formula, system, functional, remark, log10 of the uptake rate on bare Si over that on Si2N2O (400 °C)
"bare Si(100), with buckled dimers (p(2×2)) versus amorphous Si2N2O with 1.7 NH2, 3.4 OH and 3.4 NH per nm²", "initial uptake of AsH3 with no inhibitor, at 10 Pa precursor", transition-state theory on r2SCAN+rVV10 (no better than guessing on published processes), "this method missed its lab check on sticking probabilities; first steps on ideal surfaces, not a film's selectivity; one patch of a glass that a learned potential made; the slab has a lower form; this approach missed its lab check on selectivity", 16.2